optPBE-vdW gives Hf2Cr3Mn (R-3m) a cell volume per atom of 14.6 A^3/atom.